| crystal | case | functional | remark | result |
|---|---|---|---|---|
| α-cristobalite SiO2(101) with 4.9 single silanols per nm² | reaction O-SiHCl2* + NH3 → O-SiCl2(NH2)* + H2 (co-reactant's ligand exchange; following O-H* + SiHCl3 → O-SiHCl2* + HCl; the grafted Si is bonded to one O of the surface), 1.63 nm² cell | transition-state theory on HSE06-D3(BJ)//r²SCAN+rVV10 with a CCSD(T) cluster correction | r2SCAN+rVV10 missed its lab check on barriers | common logarithm of the rate coefficient in s⁻¹ for reaction from the adsorbed state at T = 300 °C -1.5; common logarithm of the rate coefficient in s⁻¹ for reaction from the adsorbed state at T = 400 °C 0.5 |
| Ge(100)-(2×1), with one H on each dimer atom | reaction Ge-H* + ZrCp(NMe2)3 → Ge-Zr(C5H5)(NMe2)2* + HNMe2 (ligand exchange on a hydrogen-ended surface), 1.28 nm² cell | transition-state theory on r²SCAN+rVV10 | not checked against measurements; a lower path may exist | log10 of the rate coefficient in s⁻¹ for crossing the barrier out of the adsorbed state at 100 °C 10.2; log10 of the rate coefficient in s⁻¹ for crossing the barrier out of the adsorbed state at 200 °C 10.7; log10 of the rate coefficient in s⁻¹ for crossing the barrier out of the adsorbed state at 300 °C 11.1; log10 of the rate coefficient in s⁻¹ for crossing the barrier out of the adsorbed state at 400 °C 11.3 |